Calculated properties

compound; space group; system; functional; work function [eV]; expt.
Al₈Mn₄Tb(101) slab; #139; TbMn₂Al₂-terminated, with Al beneath; DFT-r2SCAN; 3.8; -
Au₃SrGe(100) slab; #129; terminated by half a plane of Au, with SrAuGe beneath; DFT-r2SCAN; 4.1; -
Ni₅P₂(0001) slab; #185; terminated by 3 Ni, with 2 P beneath; DFT-r2SCAN; 4.3; -
ZnZr₃(211) slab; #223; Zr-terminated, with ZrZn beneath; DFT-r2SCAN; 3.6; -
IrRu₃Y₂(0001) slab; #194; terminated by half a plane of Ir, with Y beneath; DFT-r2SCAN; 2.8; -
YNi5; P6/mmm; (10-11) surface, ending in Ni over Ni and Ni; DFT-r2SCAN; 4.3; -
ZnMg₄Ba(100) slab; #51; BaMgZn-terminated, with Mg beneath; DFT-r2SCAN; 2.5; -
L10 TiGa; P4/mmm; (001) surface, ending in Ti over Ga; DFT-r2SCAN; 4.6; -
In₃Ni₂(101̄0) slab; #164; terminated by half a plane of In, with NiIn beneath; DFT-r2SCAN; 4.3; -
VSrN₂(001) slab; #14; Sr-terminated, with N beneath; DFT-r2SCAN; 2.6; -
Heusler AlZrPd₂(111) slab; -; terminated by half a plane of Al, with Pd beneath; DFT-r2SCAN; 4.6; -
SnRhEr(112̄0) slab; #189; terminated by 2 Er, with Sn beneath; DFT-r2SCAN; 3.5; -
Sc₅SiTe₄(001) slab; #87; Sc₅SiTe₄-terminated, with Sc₅SiTe₄ beneath; DFT-r2SCAN; 3.4; -
CuPtLaCa(100) slab; #38; LaCu-terminated, with CaPt beneath; DFT-r2SCAN; 3.0; -
Fe₂MgCu₃O₈(011̄2) slab; #166; Fe-terminated, with CuMgO₄ beneath; DFT-r2SCAN; 4.9; -
AlB2-type scandium diboride(0001) slab; #191; terminated by 2 B, with Sc beneath; DFT-r2SCAN; 5.7; ScB2 (P6/mmm): work function = 2.9 eV (Richardson constant 4.6, thermionic emission)
Ga₅Y₃(110) slab; #62; terminated by half a plane of Ga, with Y, Y, YGa, Ga, Ga, 2 Ga, Ga, Ga, YGa, Y, Y, 2 Ga and Y beneath; DFT-r2SCAN; 3.7; -
LiGe(103) slab; #141; Li₂Ge-terminated, with Ge and LiGe beneath; DFT-r2SCAN; 3.4; -
V₅Ge₃(110) slab; #140; terminated by 2 V, with Ge beneath; DFT-r2SCAN; 4.0; -
SnFe₄Ti(111) slab; #216; terminated by half a plane of Sn, with 3 Fe beneath; DFT-r2SCAN; 4.7; -
CuZrHfSi₄(110) slab; #63; Hf-terminated, with Si beneath; DFT-r2SCAN; 3.9; -
TiZr(100) slab; #38; Zr₂Ti₃-terminated, with Zr₃Ti₂ beneath; DFT-r2SCAN; 4.2; -
Heusler InAu₂Sc(111) slab; -; In-terminated, with Au beneath; DFT-r2SCAN; 4.4; -
Al₁₂Si(110) slab; #204; Si-terminated, with Al beneath; DFT-r2SCAN; 4.2; -